Simulation summary

amorphous 3:2:1 indium-gallium-zinc oxide, O atom (bonded to 1 Ga and 2 Zn; 3.74 Å from the defect) at an O vacancy holding one H (charge +1; as H on metal; the missing O was bonded to 2 In and 1 Ga; nearest metals In at 1.9 Å, In at 2.1 Å, Ga at 2.7 Å, Ga at 3.1 Å and Ga at 3.4 Å); r²SCAN (remark: not checked against measurements; a learned potential made the glass; without the cell's charged background, about 0.2 eV higher per unit of positive charge; with the core hole its sign may differ); initial-state O 1s binding-energy shift (relative to its element's mean in the defect-free film) -0.25 eV; initial-state O 1s binding-energy shift (relative to the same atom without the defect) -0.04 eV
indium zinc oxide (amorphous, 1 In per 1 Zn), O atom (bonded to 3 In; 3.11 Å from the defect) at an O vacancy holding two H (charge 0; as two H on metals; the missing O was bonded to 3 In and 1 Zn; nearest metals Zn at 1.9 Å, In at 2.1 Å, In at 2.2 Å, In at 2.8 Å and In at 3.0 Å); r²SCAN (remark: not checked against measurements; a learned potential made the glass; with the core hole its sign may differ); initial-state O 1s binding-energy shift (relative to its element's mean in the defect-free film) -0.07 eV; initial-state O 1s binding-energy shift (relative to the same atom without the defect) 0.05 eV